DFT results

According to GGA-PBEsol, the V$_{Ag}$[0] defect in a sheet of Ag2 Br6 Mo1 (36-atom cell, from the pure elements) has an E$_{form}$ of 0.2 eV.
According to r²SCAN, the Ga$_{Al}$[0] defect (next to 4 P) in Al3 As1 Ga3 P5 (P2) (24-atom cell, from the pure elements) has an E$_{form}$ of 0.4 eV.
At the r²SCAN level, the Mg$_{Cu}$[0] defect (site 1 of 3) in Cu3 Mg4 Rh1 (P4/mmm) (32-atom cell, from the pure elements) shows an E$_{form}$ of 0.3 eV.
At the MACE-MPA-0 (machine-learned potential) level, the V$_{Se}$[0] defect (site 2 of 2) in a sheet of S2 Se4 Zr3 (27-atom cell, from the pure elements) shows an E$_{form}$ of 2.2 eV.
According to SCAN, a neutral Bi-on-Pt antisite in Hf2Pt2InBi (I-42d) (24-atom cell, from the pure elements) (remark: doubtful: it includes the strain energy of another functional's geometry) has an E$_{form}$ of 6.7 eV.
According to HSE, the Ga$_{Ag}$[0] defect in Ag2 Ga1 Mg6 (P-3m1) (36-atom cell, from the pure elements) (remark: doubtful: it includes the strain energy of another functional's geometry) has an E$_{form}$ of 0.3 eV.
According to DFT-LDA, the O$_{i}$[0] defect in As5 Ga8 P3 (R3m) (48-atom cell, from the pure elements) (remark: doubtful: it includes the strain energy of another functional's geometry) has an E$_{form}$ of -2.0 eV.
At the r2SCAN+SOC level, the Ga$_{Mo}$[0] defect in Ga2 Mo1 Ni9 (P4/mmm) (48-atom cell, from the pure elements) (remark: doubtful: it includes the strain energy of another functional's geometry) shows an E$_{form}$ of -1.1 eV.
According to GGA-PBEsol, the Co$_{Si}$[0] defect (site 2 of 3) in Ca2 Co1 Pt3 Si4 (P-4m2) (30-atom cell, from the pure elements) has an E$_{form}$ of 1.5 eV.
According to DFT-LDA, the V$_{Al}$[0] defect in Al1 In1 P1 Sb1 (P2$_{1}$/m) (32-atom cell, from the pure elements) (remark: doubtful: it includes the strain energy of another functional's geometry) has an E$_{form}$ of 1.9 eV.
At the r2SCAN+D3(BJ) level, the V$_{O}$[0] defect in Ba1 H4 O4 P2 (P2/c) (44-atom cell, from the pure elements) shows an E$_{form}$ of 4.6 eV.
According to DFT-LDA, a neutral In-on-Ga antisite in InGaAl2N4 (Amm2) (32-atom cell, from the pure elements) (remark: doubtful: it includes the strain energy of another functional's geometry) has an E$_{form}$ of 1.0 eV.